La$_{2}$RuPd$_{3}$Ge$_{4}$ in P$\bar{4}$m2, #115, 99Ru Mössbauer spectrum; r²SCAN; isomer shift against Ru metal (Ru) -0.47 mm/s; quadrupole coupling (Ru) -0.22 mm/s; field gradient Vzz (Ru) -2.78 ×10²¹ V/m²; field gradient's asymmetry (Ru) 0.00
12H-Na$_{2}$Ba$_{6}$Ru$_{2}$V$_{2}$O$_{17}$, 99Ru Mössbauer spectrum; r²SCAN; isomer shift against Ru metal (Ru) 0.09 mm/s; quadrupole coupling (Ru) -0.11 mm/s; field gradient Vzz (Ru) -1.39 ×10²¹ V/m²; field gradient's asymmetry (Ru) 0.04
V$_{6}$WRu in Amm2, #38, 99Ru Mössbauer spectrum; r²SCAN; isomer shift against Ru metal (Ru) 0.23 mm/s; quadrupole coupling (Ru) 0.04 mm/s; field gradient Vzz (Ru) 0.45 ×10²¹ V/m²; field gradient's asymmetry (Ru) 0.07
MnRuRhSn in F$\bar{4}$3m, #216, 99Ru Mössbauer spectrum; r²SCAN; isomer shift against Ru metal (Ru) -0.63 mm/s; quadrupole coupling (Ru) 0.06 mm/s; field gradient Vzz (Ru) 0.78 ×10²¹ V/m²; field gradient's asymmetry (Ru) 0.00